Compound  System  Functional  Lowest Wiberg bond order from Ga to the ligand's carboxyl O  Highest Wiberg bond order from Ga to the ligand's carboxyl O  Lowest Wiberg bond order from Ga to the ligand's amine N  Highest Wiberg bond order from Ga to the ligand's amine N
aqueous [Ga(C2H4NO2)3]  octahedral, singlet, ligand bound by 3 amine N and 3 carboxyl O; ligand, in any protonation state: glycinate  ωB97M-V/SMD//B3LYP-D4 with no outer waters  0.42  0.43  0.40  0.41